Be$_3$CaO$_4$ (space group No. 40) | DFT-r2SCAN | magnetic moment per atom 0.00 μB/atom
MnO (manganous oxide) (space group No. 129) | DFT-r2SCAN | magnetic moment per atom 0.00 μB/atom
AuCoSe$_2$Br$_4$ (space group No. 9) | r2SCAN+rVV10 | magnetic moment per atom 0.00 μB/atom
FeMn$_2$AgTe$_4$ (space group No. 17) | DFT-r2SCAN | magnetic moment per atom 0.00 μB/atom
ErS (space group Fm-3m) | DFT-PBEsol (remark: 4f moments left out) | magnetic moment per atom 0.00 μB/atom
BiGaAu (space group No. 64) | DFT-r2SCAN | magnetic moment per atom 0.00 μB/atom
AuCs$_2$IF$_8$ (space group No. 71) | DFT-r2SCAN | magnetic moment per atom 0.00 μB/atom
MoPaBa$_2$O$_6$ (space group No. 225) | r2SCAN+U | magnetic moment per atom 0.00 μB/atom
Sr$_3$H$_2$Br$_4$ (space group No. 11) | DFT-PBE | magnetic moment per atom 0.00 μB/atom
cotunnite-type plumbous bromide (space group No. 62) | DFT-r2SCAN | magnetic moment per atom 0.00 μB/atom
hexagonal Mg2Ni (space group P6222) | DFT-r2SCAN | magnetic moment per atom 0.00 μB/atom
CrYS$_3$ (space group No. 62) | r2SCAN+rVV10 (remark: the magnetic order is undecided) | magnetic moment per atom 0.00 μB/atom
CuRbBr$_3$ (space group No. 60) | DFT-r2SCAN | magnetic moment per atom 0.00 μB/atom
CrRa$_4$Se$_5$ (space group No. 129) | r2SCAN+rVV10 (remark: the magnetic order is undecided) | magnetic moment per atom 0.40 μB/atom
NbLiBr$_6$ (space group No. 148) | r2SCAN+D4 | magnetic moment per atom 0.00 μB/atom
AlScSi (space group No. 63) | DFT-r2SCAN | magnetic moment per atom 0.00 μB/atom